DFT results

Task: estimate the DFT (r2SCAN) result for germanium (space group Fd-3m) with a substitutional cadmium concentration of 1.4×10²¹ atoms/cm³ (3.12 at.%) (regularly spaced neutral dopants, constrained to the pristine r2SCAN cell, no SO coupling, CBM assigned to the L point) (remark: the same calculation in HSE06 missed its lab check; the band edge that is followed isn't the host's outermost in this method).
Answer: calculated doping-induced band gap change between the host-like band edges -0.277 eV

Q: What does DFT (r2SCAN) give for Zn2SnO4 (P4122) with 12.5% Ge substitution for Sn (1.5×10²¹ cm⁻³) (neutral dopants on a regular lattice, r2SCAN cell of the dopant-free crystal, SOC off) (remark: the same calculation in HSE06 missed its lab check)?
A: The calculated doping-induced band gap change between the host-like band edges is -0.026 eV.

Task: estimate the TASK on r2SCAN+rVV10 geometries result for 2H-MoTe2 (P63/mmc) with Zr on 4.17% of the Mo sites (5.4×10²⁰ cm⁻³) (bulk layered crystal, periodic array of neutral dopants, at the undoped r2SCAN+rVV10 lattice, site symmetry mm2, no spin-orbit coupling) (remark: not checked against measurements; another form is close in energy, and other methods may prefer it; other states lie between the host-like edges).
Answer: calculated doping-induced band gap change between the host-like band edges -0.070 eV

Task: estimate the DFT (r2SCAN) result for Mo-doped ZnO (P63mc, 1.39% of Zn sites substituted, 5.9×10²⁰ cm⁻³) (ordered neutral dopants, r2SCAN lattice parameters of the pristine host, site symmetry 3m, spin-orbit coupling neglected) (remark: the same calculation in HSE06 missed its lab check).
Answer: calculated doping-induced band gap change between the host-like band edges -0.017 eV

Task: estimate the DFT (r2SCAN) result for Ga-doped MgZnO2 (Pmc2₁) with 3.12% of the Mg sites replaced by Ga (6.6×10²⁰ cm⁻³) (ordered alloy phase, periodic dopants in the neutral charge state, undoped r2SCAN lattice vectors, spin-orbit effects omitted) (remark: the same calculation in HSE06 missed its lab check).
Answer: calculated doping-induced band gap change between the host-like band edges -0.083 eV

Q: What does DFT (r2SCAN) give for thallium-doped SiGe (F-43m) with a dopant concentration of 3.7×10²⁰ atoms/cm³ (1.56% of the silicon replaced) (ordered alloy phase, periodic dopants in the neutral charge state, undoped r2SCAN lattice vectors, spin-orbit effects omitted) (remark: the same calculation in HSE06 missed its lab check)?
A: The calculated doping-induced band gap change between the host-like band edges is -0.122 eV.

Q: What does LAK on r2SCAN geometries give for aluminum-doped CdTe (F-43m) with a dopant concentration of 9.0×10²⁰ atoms/cm³ (6.25% of the cadmium replaced) (non-SOC calculation, ordered array of charge-neutral dopants, undoped r2SCAN+rVV10 cell parameters) (remark: the same calculation in HSE06 missed its lab check)?
A: The calculated doping-induced band gap change between the host-like band edges is -0.027 eV.

Q: What does DFT (r2SCAN) give for Hf-substituted Zn2SnO4 (P4122) (6.25% Sn-site substitution, [Hf] = 7.7×10²⁰ cm⁻³) (neutral dopants on a regular lattice, r2SCAN cell of the dopant-free crystal, SOC off) (remark: the same calculation in HSE06 missed its lab check)?
A: The calculated doping-induced band gap change between the host-like band edges is 0.079 eV.

Q: What does HSE06 on r2SCAN geometries give for cubic SrTiO3 (Pm-3m) with Ge on 6.25% of the Ti sites (1.0×10²¹ cm⁻³) (periodic array of neutral dopants, at the undoped r2SCAN lattice, no spin-orbit coupling) (remark: this method missed its lab check)?
A: The calculated doping-induced band gap change between the host-like band edges is 0.039 eV.

Task: estimate the LAK on r2SCAN geometries result for P-4m2 Si3Ge with 3.8×10²⁰ In atoms/cm³ occupying 3.12% of the Ge positions (ordered alloy phase, periodic dopants in the neutral charge state, undoped r2SCAN lattice vectors, spin-orbit effects omitted) (remark: the same calculation in HSE06 missed its lab check).
Answer: calculated doping-induced band gap change between the host-like band edges -0.115 eV

Task: estimate the HSE06 on r2SCAN+rVV10 geometries result for 2H-stacked MoS2 (P63/mmc) in which chlorine substitutes for 2.08% of the sulfur atoms (impurity density 7.7×10²⁰ cm⁻³) (bulk van der Waals crystal, ordered neutral dopants, lattice fixed at undoped-host r2SCAN+rVV10 values, m (Cs) site, without spin-orbit coupling) (remark: not checked against measurements; another form is close in energy, and other methods may prefer it; other states lie between the host-like edges).
Answer: calculated doping-induced band gap change between the host-like band edges -0.013 eV and calculated E_g between filled and empty bands (doped supercell, sampled k-points) 0.832 eV

Task: estimate the HSE06 on r2SCAN+rVV10 geometries result for 2H-stacked WSe2 (P63/mmc) in which oxygen substitutes for 2.08% of the selenium atoms (impurity density 6.7×10²⁰ cm⁻³) (bulk layered material, ordered neutral dopants, lattice constants fixed at pristine r2SCAN+rVV10 values, SOC neglected) (remark: this method missed its lab check).
Answer: calculated doping-induced band gap change between the host-like band edges 0.005 eV

Q: What does LAK on r2SCAN geometries give for Si-doped MgZnO2 (Pmc2₁) with 3.12% of the Mg sites replaced by Si (6.6×10²⁰ cm⁻³) (ordered alloy phase, periodic dopants in the neutral charge state, undoped r2SCAN lattice vectors, spin-orbit effects omitted) (remark: the same calculation in HSE06 missed its lab check)?
A: The calculated doping-induced band gap change between the host-like band edges is -0.103 eV.

Task: estimate the HSE06 on r2SCAN geometries result for germanium (space group Fd-3m) with a substitutional titanium concentration of 1.4×10²¹ atoms/cm³ (3.12 at.%) (regularly spaced neutral dopants, constrained to the pristine r2SCAN cell, no SO coupling, CBM assigned to the L point) (remark: this method missed its lab check; other states lie between the host-like edges; the band edge that is followed isn't the host's outermost in this method).
Answer: calculated doping-induced band gap change between the host-like band edges 0.397 eV

Task: estimate the HSE06 on r2SCAN geometries result for germanium-doped InSb (F-43m) with a dopant concentration of 4.5×10²⁰ atoms/cm³ (3.12% of the indium replaced) (non-SOC calculation, ordered array of charge-neutral dopants, undoped r2SCAN+rVV10 cell parameters) (remark: this method missed its lab check).
Answer: calculated doping-induced band gap change between the host-like band edges -0.220 eV

Q: What does LAK on r2SCAN+rVV10 geometries give for 2H-stacked MoS2 (P63/mmc) in which tantalum substitutes for 3.12% of the molybdenum atoms (impurity density 5.8×10²⁰ cm⁻³) (bulk layered material, ordered neutral dopants, lattice constants fixed at pristine r2SCAN+rVV10 values, SOC neglected) (remark: the same calculation in HSE06 missed its lab check)?
A: The calculated doping-induced band gap change between the host-like band edges is -0.038 eV.

Q: What does DFT (r2SCAN) give for P-4m2 GaAlAs2 with 6.8×10²⁰ Se atoms/cm³ occupying 3.12% of the As positions (ordered alloy phase, periodic dopants in the neutral charge state, undoped r2SCAN lattice vectors, spin-orbit effects omitted) (remark: the same calculation in HSE06 missed its lab check)?
A: The calculated doping-induced band gap change between the host-like band edges is -0.001 eV.

Q: What does LAK on r2SCAN geometries give for MgZnO2, Pmc2₁ phase, with 12.5% of Mg replaced by Si (2.6 × 10^21 cm^-3) (ordered alloy phase, periodic dopants in the neutral charge state, undoped r2SCAN lattice vectors, spin-orbit effects omitted) (remark: the same calculation in HSE06 missed its lab check)?
A: The calculated doping-induced band gap change between the host-like band edges is -0.148 eV.

Q: What does HSE06 on r2SCAN+rVV10 geometries give for 2H-MoS2 (P63/mmc) with F on 6.25% of the S sites (2.3×10²¹ cm⁻³) (bulk layered crystal, periodic array of neutral dopants, at the undoped r2SCAN+rVV10 lattice, site symmetry m, no spin-orbit coupling) (remark: not checked against measurements; another form is close in energy, and other methods may prefer it; other states lie between the host-like edges)?
A: The calculated doping-induced band gap change between the host-like band edges is 0.066 eV and the calculated E_g between filled and empty bands (doped supercell, sampled k-points) is 1.124 eV.

Q: What does LAK on r2SCAN geometries give for germanium (space group Fd-3m) with a substitutional zinc concentration of 1.4×10²¹ atoms/cm³ (3.12 at.%) (regularly spaced neutral dopants, constrained to the pristine r2SCAN cell, no SO coupling, CBM assigned to the L point) (remark: the same calculation in HSE06 missed its lab check)?
A: The calculated doping-induced band gap change between the host-like band edges is -0.183 eV.

Q: What does HSE06 on r2SCAN geometries give for cubic SrTiO3 (Pm-3m) with Hf on 12.5% of the Ti sites (2.1×10²¹ cm⁻³) (periodic array of neutral dopants, at the undoped r2SCAN lattice, no spin-orbit coupling) (remark: this method missed its lab check; forms that distort the whole host were lower)?
A: The calculated doping-induced band gap change between the host-like band edges is 0.117 eV.

Q: What does LAK on r2SCAN geometries give for Zn2SnO4 (P4122) with 6.25% Ti substitution for Zn (1.5×10²¹ cm⁻³) (ordered array of neutral impurities, 6 nearest-neighbor O, pure host's r2SCAN lattice, local symmetry 2, spin-orbit coupling neglected) (remark: the same calculation in HSE06 missed its lab check)?
A: The calculated doping-induced band gap change between the host-like band edges is 0.092 eV.

Q: What does TASK on r2SCAN geometries give for crystalline BAs (F-43m) containing 3.12 Ge_As impurities per hundred As sites (1.1×10²¹ cm⁻³) (neutral dopants on a regular lattice, r2SCAN cell of the dopant-free crystal, SOC off) (remark: the same calculation in HSE06 missed its lab check)?
A: The calculated doping-induced band gap change between the host-like band edges is -0.073 eV.

Q: What does LAK on r2SCAN geometries give for tin-doped InAs (F-43m) with a dopant concentration of 5.6×10²⁰ atoms/cm³ (3.12% of the arsenic replaced) (non-SOC calculation, ordered array of charge-neutral dopants, undoped r2SCAN+rVV10 cell parameters) (remark: the same calculation in HSE06 missed its lab check)?
A: The calculated doping-induced band gap change between the host-like band edges is -0.129 eV.